Within PET-OMAD-S (machine-learned potential), As3Cs2K2Mg4Sb (I4mm) (+1.5% isotropic strain within the (001) plane) is found to have a softest optical mode frequency at q = 0 (negative if unstable) of 50.82 cm^-1. Within PET-MAD-S 1.6+D3(BJ) (machine-learned potential), 3R-MoSe2 (uniaxially strained by +0.5% along [1-100]) is found to have a softest optical mode frequency at q = 0 (negative if unstable) of 158.2 cm^-1.